DFT (r2SCAN) gives ScAuZn [Immm] a hyperbolic spectral bandwidth Δ(ħω) of 0.00 eV and a mean ε2 over 800–2500 nm (interband only, no Drude term) of 37.
r2SCAN+rVV10 predicts that thorium aluminum selenide (Th₂Al₂Se) [R3̄m] has a hyperbolic spectral bandwidth Δ(ħω) of 0.00 eV and a mean ε2 over 800–2500 nm (interband only, no Drude term) of 29.